First-principles data

1. ZnTlLiS2 (I-4m2): r²SCAN energy above hull (E_hull) 36 meV per atom, cohesive energy (E_coh) 3.15 eV atom⁻¹, theoretical density 5.46 g cm⁻³, heat of formation with spin-orbit effects included -0.907 eV atom⁻¹